Computed values

Formula & Symmetry & Method & Result \\
\hline
Cu4Si & I4/m & r2SCAN & density of states within about 0.2 eV of the Fermi level 0.245 states/eV per atom \\
V₃HgN₂ & P6₃/mmc, #194 & r2SCAN & density of states within about 0.4 eV of the Fermi level 0.711 states/eV per atom \\
In₂BiS & P4/mmm, #123 & HSE06 & bulk modulus 56 GPa \\
gold(III) bromide & P2₁/c, #14 & GW (G0W0 from r²SCAN) & computed smallest direct gap 2.073 eV \\